First-principles data

r2SCAN+rVV10 gives a (100) slab of Na2Mg3F8 [C2/m] a surface energy of 0.44 J/m2.
r2SCAN+rVV10 predicts that the (100) surface of NaGeTe2 [P2/c] has a surface energy of 0.25 J/m2.
r2SCAN+U predicts that the (10-11) surface of LiCr(TeO3)2 [P3] (remark: may be polar) has a surface energy of 0.81 J/m2.
DFT-r2SCAN gives a (103) slab of TiRu4Si3 [I41/amd] a surface energy of 2.24 J/m2.
DFT-r2SCAN gives a (01-12) slab of Ca6La6ScGa6Al6Hf6SbO48 [R-3] a surface energy of 1.47 J/m2.
DFT-r2SCAN gives the (110) surface of NbVO2Cl4 [P1] (remark: perhaps lowered by a distortion) a surface energy of 0.22 J/m2.
DFT-r2SCAN gives a (321) slab of Ca4Pd3Ag [Im-3m] a surface energy of 0.76 J/m2.
r2SCAN+rVV10 predicts that the (011) surface of CuPt3O4 [Pmna] (remark: may be polar) has a surface energy of 1.72 J/m2.